DFT results

## Rh (Fm-3m), cleavage through a sheet of Os on Rh sites in the (111) plane, 4.0 Os per nm² or 1 per 4 primitive cells of the plane, neutral cell, cut between atomic planes 2.19 Å apart
PBEsol on rescaled r²SCAN geometries results
remark: not checked against measurements; may be of another magnetic state
change in the rigid work of separation per Os atom (from the pure crystal's): 0.46 eV
peak traction (in rigid separation, estimated at r2SCAN's peak opening): 40.3 GPa
relative change in the peak traction (from the pure crystal's, estimated at r2SCAN's peak opening): 6.4 %